Computed values

Calculations on the Ca_Ag defect in Ag3NO3Se [R3c, no. 161] (1 in 12) with SevenNet-l3i5 (machine-learned potential) yield a substitution energy of -4.74 eV.
Calculations on the (101) surface of Ag2Cu3 [P4/mmm] (8.3 Å film) with GGA-PBEsol yield a work function Φ of 4.47 eV.